Task: estimate the DFT-r2SCAN result for CuGaF6 (R-3).
Answer: 1D u_rms(Cu) at 0 K 0.036 Å, 1D u_rms(Ga) at 0 K 0.037 Å and 1D u_rms(F) at 0 K 0.059 Å

Q: What does DFT-r2SCAN give for AuSc3O6 (P-1)?
A: The 1D u_rms(Au) at 0 K is 0.027 Å, the 1D u_rms(Sc) at 0 K is 0.042 Å and the 1D u_rms(O) at 0 K is 0.054 Å.

Q: What does r2SCAN+rVV10 give for ZnC2O4N4H6 (zinc hydrazinecarboxylate) (Pc)?
A: The 1D u_rms(Zn) at 0 K is 0.049 Å, the 1D u_rms(C) at 0 K is 0.057 Å, the 1D u_rms(O) at 0 K is 0.068 Å, the 1D u_rms(N) at 0 K is 0.065 Å and the 1D u_rms(H) at 0 K is 0.133 Å.

Q: What does r2SCAN+U give for Li2MnF5 (C2/c)?
A: The 1D u_rms(Li) at 0 K is 0.093 Å, the 1D u_rms(Mn) at 0 K is 0.042 Å and the 1D u_rms(F) at 0 K is 0.065 Å.

Q: What does DFT-r2SCAN give for La3CoAlS7 (P63)?
A: The 1D u_rms(La) at 0 K is 0.038 Å, the 1D u_rms(Co) at 0 K is 0.051 Å, the 1D u_rms(Al) at 0 K is 0.051 Å and the 1D u_rms(S) at 0 K is 0.053 Å.

Q: What does r2SCAN+rVV10 give for Sr2CaTe3 (Immm)?
A: The 1D u_rms(Sr) at 0 K is 0.045 Å, the 1D u_rms(Ca) at 0 K is 0.057 Å and the 1D u_rms(Te) at 0 K is 0.041 Å.

Q: What does r2SCAN+U give for CrNb3(PO4)6 (R3)?
A: The 1D u_rms(Cr) at 0 K is 0.038 Å, the 1D u_rms(Nb) at 0 K is 0.032 Å, the 1D u_rms(P) at 0 K is 0.039 Å and the 1D u_rms(O) at 0 K is 0.062 Å.

Q: What does DFT-r2SCAN give for Ba2Ta6O15(SeO3)2 (C2/m)?
A: The 1D u_rms(Ba) at 0 K is 0.039 Å, the 1D u_rms(Ta) at 0 K is 0.027 Å, the 1D u_rms(Se) at 0 K is 0.037 Å and the 1D u_rms(O) at 0 K is 0.061 Å.

Q: What does DFT-r2SCAN give for NaCuZr2F11 (P-1)?
A: The 1D u_rms(Na) at 0 K is 0.075 Å, the 1D u_rms(Cu) at 0 K is 0.043 Å, the 1D u_rms(Zr) at 0 K is 0.036 Å and the 1D u_rms(F) at 0 K is 0.072 Å.

Task: estimate the r2SCAN+U result for Mn2V3O8 (C2/m).
Answer: 1D u_rms(Mn) at 0 K 0.045 Å, 1D u_rms(V) at 0 K 0.040 Å and 1D u_rms(O) at 0 K 0.055 Å

Q: What does DFT-r2SCAN give for Hf4CN3 (Pm-3m)?
A: The 1D u_rms(Hf) at 0 K is 0.027 Å, the 1D u_rms(C) at 0 K is 0.050 Å and the 1D u_rms(N) at 0 K is 0.050 Å.

Task: estimate the DFT-r2SCAN result for Sr4Zr4O11 (P1).
Answer: 1D u_rms(Sr) at 0 K 0.043 Å, 1D u_rms(Zr) at 0 K 0.033 Å and 1D u_rms(O) at 0 K 0.062 Å

Q: What does DFT-r2SCAN give for YCuSe2 (P3m1)?
A: The 1D u_rms(Y) at 0 K is 0.041 Å, the 1D u_rms(Cu) at 0 K is 0.053 Å and the 1D u_rms(Se) at 0 K is 0.042 Å.

Q: What does DFT-r2SCAN give for Mg3ZnS4 (P-43m)?
A: The 1D u_rms(Mg) at 0 K is 0.059 Å, the 1D u_rms(Zn) at 0 K is 0.049 Å and the 1D u_rms(S) at 0 K is 0.053 Å.

Task: estimate the DFT-r2SCAN result for Zr6Co23 (Fm-3m).
Answer: 1D u_rms(Zr) at 0 K 0.037 Å and 1D u_rms(Co) at 0 K 0.039 Å

Task: estimate the DFT-r2SCAN result for ZnCrN2 (Pna21).
Answer: 1D u_rms(Zn) at 0 K 0.042 Å, 1D u_rms(Cr) at 0 K 0.038 Å and 1D u_rms(N) at 0 K 0.053 Å